{"formula": "copper dialuminide", "sg": "I4/mcm, no. 140", "case": "Ar on Al's site near Al on Cu's site", "xc": "DFT (PBEsol)", "remark": "not checked against measurements", "formation energy relative to that of off-center Ar on Cu's site [eV]": -1.41}